Formula & Symmetry & Case & Method & Remark & Result \\
\hline
zirconium vanadate & Pa$\bar{3}$ & ruthenium at the vanadium position, 1 in 8 & vdW-DF2 & - & net spin moment of the cell 1 μB; largest spin moment on one atom 0.521 μB \\
pyrite-type N$_2$Si & - & beryllium at the nitrogen position, 1 in 32 & N12 & - & net spin moment of the cell 0.999 μB; largest spin moment on one atom 0.205 μB \\
CdI$_3$ & C2 & neutral iodine vacancy (site 1 of 4), 32-atom cell & PBEsol & - & net spin moment of the cell 1 μB; largest spin moment on one atom 0.175 μB \\
ZrSiO4 & I41/amd & Ta substituting for Zr, 1 in 8 & PBEsol+SOC & - & net spin moment of the cell 0.977 μB; largest spin moment on one atom 0.678 μB; largest orbital moment on one atom, in size 0.220 μB \\
Ag$_3$NbS$_4$ & P$\bar{4}$3m & cadmium at the silver position, 1 in 12 & WC & - & net spin moment of the cell 1 μB; largest spin moment on one atom 0.300 μB \\
Br$_6$LaNaSr & P3 & neutral lanthanum self-interstitial, 27-atom cell & r2SCAN+SOC & - & net spin moment of the cell 2.967 μB; largest spin moment on one atom 0.676 μB; largest orbital moment on one atom, in size 0.076 μB \\
Fe$_7$Pt & Im$\bar{3}$m & neutral nitrogen interstitial, 32-atom cell & HSE06 & - & net spin moment of the cell 85.11 μB; largest spin moment on one atom 3.224 μB \\
AtCaHO & C2/m & tellurium at the astatine position, 1 in 8 & DD-RSH-CAM & doubtful & net spin moment of the cell 0.000 μB; largest spin moment on one atom 0.000 μB \\